Computed values

When monoclinic HfSe8TaTiZr in P2/m, no. 10 is calculated with HSE06+D3(BJ), the density of states within about 0.4 eV of the Fermi level is 0.250 states/eV per atom and the energy of mixing from TiHf2TaSe8 and TiZr2TaSe8 in the P2/m structure is 0.254 meV/atom.